Calculations on vanadium at the Mg position in GaScMgO4 (space group Imma, #74) with r2SCAN with HSE06 band edges yield a ZPL position for electron capture by a center of charge +2 of 2.58 eV, a relaxation energy for electron capture in charge state +2 of 0.90 eV, an average vibrational quantum for electron capture by a centre of charge +2 of 78 meV, a lower-bound Huang-Rhys factor for capture of an electron by the defect with charge +2 of 11.6, a classical energy barrier to non-radiative electron capture by the defect in charge state +2 of 0.78 eV and a photoluminescence peak energy for radiative recombination of a conduction-band electron with the defect in charge state +2 of 1.68 eV. With r2SCAN with HSE06 band edges, we obtain for Mn on Ti's site in La2TiO5 (space group Pnma) (remark: further charges may be stable) a zero-phonon line for hole capture in charge state -1 of 2.61 eV, a lattice relaxation energy for hole capture by the -1 charge state of 1.18 eV, a mean phonon energy Eph for capture of a hole by the -1 charge state of 62 meV, a lower bound on the Huang–Rhys factor S for hole capture in charge state -1 of 19.1, a classical barrier height Eb for nonradiative h⁺ capture at q = -1 of 0.44 eV and a peak photon energy emitted if hole capture by the -1 charge state is radiative of 1.43 eV. Calculations on the point defect Ti_Hf in TiHfBa2O6 (space group P4mm, #99) with r2SCAN with HSE06 band edges yield a ZPL position for electron capture by a center of charge +1 of 3.55 eV, a relaxation energy for electron capture in charge state +1 of 0.91 eV, an average vibrational quantum for electron capture by a centre of charge +1 of 57 meV, a lower-bound Huang-Rhys factor for capture of an electron by the defect with charge +1 of 15.8, a classical energy barrier to non-radiative electron capture by the defect in charge state +1 of 1.93 eV and a photoluminescence peak energy for radiative recombination of a conduction-band electron with the defect in charge state +1 of 2.64 eV. Calculations on interstitial Se in Cu3SbSe3 (space group Pnma) with r2SCAN with HSE06 band edges yield a zero-phonon line for hole capture in charge state -1 of 0.92 eV.